DFT results

8H-carborundum, relaxed from P63mc polymorph 1 | DFT-PBE | calculated band gap: 1.8 eV [experimental value: band gap = 2.86 eV (8H, indirect, exciton gap)]
Ru3AgSi2 (space group P6/mmm) | SCAN | degree of spin polarisation around EF: -27.67 % | maximum spin magnetic moment on a single atom: 0.902 μ_B
ZnGa2S4 (space group Ama2) | DFT-PBEsol | ΔE relative to the I-4 configuration: 17.73 meV/atom
AlGa3In2N6 (space group P3m1) | SevenNet-l3i5 (machine-learned potential) | elastic modulus C44: 58.45 GPa | ν_VRH: 0.298 | Vickers hardness predicted by an empirical model: 10.79 GPa | longitudinal sound velocity vl (polycrystalline): 6.501 km s⁻¹ | polycrystalline transverse sound velocity: 3.490 km s⁻¹ | Debye temperature from elastic constants: 493.9 K